formula  space group  method  remark  magnetic moment per atom [μB/atom]
ZnGa3ON3  P3m1  r2SCAN+rVV10  -  0.0
Co2SiO4  Pnma  r2SCAN meta-GGA  -  0.2
Sc-Co-Al compound ScCo₃Al₂  P3̄m1, trigonal  r2SCAN meta-GGA  -  0.0
ordered HgTe₀.₈S₀.₂  I4̄, tetragonal  r2SCAN+rVV10  -  0.0
titanium niobium nitride (Ti₃NbN₄)  Pm3̄m, cubic  r2SCAN meta-GGA  -  0.0
bismuth cobalt oxide (BiCo₂O₆)  P3̄1m, trigonal  r2SCAN meta-GGA  the magnetic order is undecided  0.2
LiNbO3-type MgTiO3  R3c  r2SCAN+rVV10  -  0.0
BiSb₃O₄Br₄  Amm2, orthorhombic  r2SCAN+rVV10  -  0.0
tantalum molybdenum nitride (Ta₆₃MoN₆₄)  I4/mmm, tetragonal  r2SCAN meta-GGA  the magnetic order is undecided  0.0
ordered AuCd₀.₅Zn₀.₅  P4/mmm, tetragonal  r2SCAN meta-GGA  -  0.0
Bi2MgO6  P42/mnm  r2SCANh  -  0.0
indium aluminum oxide (InAlO₃)  P6₃/mmc, hexagonal  r2SCAN+rVV10  -  0.0